formula, case, functional, remark, result
gaseous YH, name: yttrium monohydride, CCSD(T)//ωB97X-D3(BJ), not checked against measurements, vertical IE 6.41 eV; adiabatic IP 6.41 eV; electron affinity (adiabatic) 0.29 eV; VDE (anion) 0.31 eV
single gas-phase pair of neutral Sr and I atoms, "lowest electronic state found, classical scattering by the repulsive part of the potential, by centre-of-mass energy", scalar-relativistic ωB97M-V, not checked against measurements, momentum transfer cross-section σmt at a collision energy of 100 eV 5.99 Å²; momentum transfer cross-section σmt at a collision energy of 300 eV 3.56 Å²; momentum transfer cross-section σmt at a collision energy of 1000 eV 1.89 Å²; momentum transfer cross-section σmt at a collision energy of 3000 eV 0.999 Å²